DFT results

Formula	Space group	Functional	Highest polar longitudinal frequency [cm-1]
Nb2 O4 Sr1	Pbcm	DFT (r2SCAN)	702
cubic perovskite TlCoF3	-	r2SCAN+U and HSE06	446